Simulation summary

formula	space group	system	theory	remark	result	observed
Mg-Sc-Ag compound Mg$_2$Sc$_3$Ag$_3$	P$\bar{1}$	neutral antisite Mg on the Ag sublattice (Mg$_{Ag}$) (8-fold site), 32-atom supercell	HISS	-	density of states within about 0.4 eV of the Fermi level 0.494 states/eV per atom	-
Au$_4$GeSb$_3$	Pm$\bar{3}$m	neutral antisite Sb on the Ge sublattice (Sb$_{Ge}$), 32-atom supercell	r²SCAN	-	density of states within about 0.4 eV of the Fermi level 0.439 states/eV per atom	-
Ag2CuAl4	R3m	In substituting for Al (next to 3 Ag, 6 Al and 3 Cu), 1 in 16	r²SCAN	-	density of states within about 0.4 eV of the Fermi level 0.319 states/eV per atom	-
hafnium tantalum tin sulfide Hf$_2$TaSnS$_8$	P3m1	neutral S-site vacancy (V$_{S}$) (site 7 of 8), 48-atom supercell	r²SCAN+D3(BJ)	-	density of states within about 0.4 eV of the Fermi level 0.276 states/eV per atom	-
Mn3Ir	Pm-3m	-	mBEEF	-	density of states within about 0.4 eV of the Fermi level 0.822 states/eV per atom; spin polarisation near the Fermi level -30.27 %; largest spin moment on one atom 4.035 μB	ordered moment 2.6 μB (L12 (AuCu3 type), for Mn)
MgZnGa6	P4/mmm	neutral Mg vacancy, 32-atom cell	LDA+SOC	-	density of states within about 0.4 eV of the Fermi level 0.371 states/eV per atom	-
NbTeSe	Cm	-	vdW-DF3-opt2	-	density of states within about 0.4 eV of the Fermi level 0.776 states/eV per atom	-
lanthanum cobalt antimonide La$_3$Co$_3$Sb	P6$_3$/m	Sb-site Ge (Ge$_{Sb}$), 1 of 4 replaced	r²SCAN	doubtful: the cells may differ in a second way, such as a distortion that only some of them made, so their differences needn't come from the stated change	density of states within about 0.4 eV of the Fermi level 0.817 states/eV per atom; spin polarisation near the Fermi level -32.04 %; net spin moment of the cell 11.17 μB; largest spin moment on one atom 1.688 μB	-